Computed values

TiPd₂Au₃ (space group P2₁/m) was studied in r2SCAN, where its volume equals 16.2 Å³ per atom.
Within r2SCAN, YNi₄Pt (space group Cmmm) is found to have a colour CIELAB (L*) of 82, a colour CIELAB (a*) of 1, a colour CIELAB (b*) of 2 and a colour CIELAB (C*) of 2.
CaPdO₃ (space group Cmcm) was studied in r2SCAN shifted to the HSE06 gap, where its refractive index at long wavelengths equals 2.64, its electronic permittivity equals 6.99, its refractive index at 589 nm equals 2.89, its birefringence at long wavelengths equals 0.233, its birefringence at 589 nm equals 0.300 and its onset of direct absorption at 1 per μm equals 2.80 eV.
Cs₃NaCr₂Br₉ (space group P-3m1) was studied in HSE06, where its calculated least direct gap equals 0.40 eV.
Sr₂FeOsO₆ (space group Fm-3m) was studied in r2SCAN+U, where its field gradient Vzz (Sr) equals 0.35 ×10²¹ V/m², its field gradient's asymmetry (Sr) equals 0.00, its quadrupole coupling size (Sr) equals 2.55 MHz, its highest NQR line (Sr) equals 0.425 MHz, its field gradient Vzz (Fe) equals 1.43 ×10²¹ V/m² and its field gradient's asymmetry (Fe) equals 0.00.
Within HSE06, EuCrAmZrO₆ (space group F-43m) is found to have a calculated band gap of 0.00 eV.
Within r2SCAN, Hf₂TiRh₃ (space group P-3m1) is found to have a mean Bader basin volume (Hf) of 13.0 Å³, a mean Bader basin volume (Ti) of 10.2 Å³ and a mean Bader basin volume (Rh) of 20.8 Å³.
Within r2SCAN, BaZnTi₂O₆ (space group C2/c) is found to have a nearest neighbours (Ti–O) of 1.78 Å, a nearest neighbours (Zn–O) of 1.92 Å and a nearest neighbours (Ba–O) of 2.66 Å.
Within r2SCAN, NaZnVO₄ (space group I-4) is found to have an electron density of states mass of 1.8 m_e, an effective density of conduction states at 300 K of 6.2e+19 per cm³, a distance to the next conduction band of 0.47 eV, a hole mass of 4.5 m_e, a hole density of states mass of 11 m_e and an effective density of valence states at 300 K of 9.6e+20 per cm³.
Ti6GaAs2 (space group P-62m) was studied in r2SCAN, where its field gradient Vzz (Ga) equals -4.49 ×10²¹ V/m², its field gradient's asymmetry (Ga) equals 0.00, its quadrupole coupling size (Ga) equals 18.6 MHz, its highest NQR line (Ga) equals 9.28 MHz, its field gradient Vzz (As) equals 3.17 ×10²¹ V/m² and its field gradient's asymmetry (As) equals 0.00.
Within r2SCAN+rVV10, Bi3Te (space group Pmm2) is found to have a volume of 33.7 Å³ per atom.
Ho4NiGa12 (space group Im-3m) was studied in r2SCAN, where its bulk modulus equals 88 GPa.
Within HSE06, La2PtAs2 (space group P63/mmc) is found to have a calculated band gap of 0.00 eV.
Within r2SCAN, La₄RhCu₃ (space group Pmm2) is found to have a volume of 24.7 Å³ per atom.
TlMgPuO₆ (space group P4₂nm) was studied in r2SCAN shifted to the HSE06 gap, where its refractive index at 589 nm (across c) equals 2.57 and its refractive index at 589 nm (along c) equals 2.64.
Y4Ni11In20 (space group C2/m) was studied in r2SCAN, where its permittivity at 633 nm (ε1) equals 0.14 and its permittivity at 633 nm (ε2) equals 21.
Within r2SCAN, BaSrZnF6 (space group P-31c) is found to have a volume of 17.9 Å³ per atom.
ScPaI₆ (space group C2/m) was studied in r2SCAN+rVV10, where its electron mass within layers equals 1.0 m_e, its electron density of states mass equals 4.7 m_e, its effective density of conduction states at 300 K equals 2.5e+20 per cm³, its distance to the next conduction band of its spin equals 0.00 eV, its hole mass equals 6.3 m_e and its hole mass within layers equals 4.8 m_e.
Cs₃Tl₂NpF₉ (space group P-3m1) was studied in r2SCAN+U, where its mean Bader basin volume (Cs) equals 40.2 Å³, its mean Bader basin volume (Tl) equals 28.9 Å³, its mean Bader basin volume (Np) equals 16.8 Å³ and its mean Bader basin volume (F) equals 18.7 Å³.
Within r2SCAN, CaLa2Mg3 (space group P4/mmm) is found to have a shear modulus of 17.3 GPa, a Young's modulus of 43.8 GPa, a Poisson ratio of 0.26, a density of 3.42 g/cm³, a hydrostatic bulk modulus of 30.7 GPa and a universal anisotropy index of 3.5.
Within r2SCAN+rVV10, Na₂Al₂Te₃S (space group C2) is found to have a quadrupole coupling size (Al) of 4.67 MHz, a highest NQR line (Al) of 1.32 MHz, a field gradient Vzz (S) of -6.68 ×10²¹ V/m², a field gradient's asymmetry (S) of 0.98, a quadrupole coupling size (S) of 11.2 MHz and a highest NQR line (S) of 6.44 MHz.
Within r2SCAN, Sr2InRh3O8 (space group R3m) is found to have a formation energy of -1.67 eV per atom.
Within r2SCAN+rVV10, NaTlCdTe₂ (space group C2/m) is found to have a field gradient Vzz (Cd) of 1.52 ×10²¹ V/m² and a field gradient's asymmetry (Cd) of 0.64.
Within r2SCAN+rVV10, Rb₂ZrAs₂S₆ (space group P-3) is found to have a gap slope with pressure of -9.9 meV/GPa, a calculated gap slope with log volume of 0.32 eV and a hydrostatic bulk modulus of 32.4 GPa.
Within r2SCAN, RuPd4Al5 (space group P4/mmm) is found to have a mean Bader charge (Ru) of -2.46 e, a mean Bader charge (Pd) of -1.75 e and a mean Bader charge (Al) of 1.89 e.
MnV₃(PO₄)₄ (space group Pm) was studied in r2SCAN+U, where its net magnetic moment equals 0.42 μB per atom.
Within r2SCAN, rhombohedral Th₂Fe₇ is found to have a sizes of spin moments (with spin-orbit coupling, Th) of 0.42 μB and a net spin moment (with spin-orbit coupling) of 15.56 μB per formula unit.
Within r2SCAN, the Mössbauer signal from 119Sn nuclei in Zr₆SnSb (space group Amm2) is found to have an isomer shift against CaSnO3 or SnO2 (Sn) of 1.54 mm/s, a quadrupole splitting (Sn) of -0.17 mm/s, a field gradient Vzz (Sn) of 1.97 ×10²¹ V/m² and a field gradient's asymmetry (Sn) of 0.52.
Within r2SCAN+rVV10, C₂₀H₃₂Cl₂CuN₄O₁₂ (space group P-1) is found to have a net magnetic moment of 0.01 μB per atom.
Within r2SCAN, Zr₈Rh₃Cu (space group P4/mmm) is found to have an elastic constant (C11) of 204 GPa, an elastic constant (C12) of 104 GPa, an elastic constant (C13) of 101 GPa, an elastic constant (C33) of 176 GPa, an elastic constant (C44) of 61.6 GPa and an elastic constant (C66) of 46.7 GPa.
Sr4MgGa (space group C2/c) was studied in r2SCAN, where its mean Bader basin volume (Sr) equals 30.4 Å³, its mean Bader basin volume (Mg) equals 79.4 Å³ and its mean Bader basin volume (Ga) equals 50.8 Å³.
Within r2SCAN, MgCd₂ZnO₄ (space group Imma) is found to have a formation energy of -1.70 eV per atom.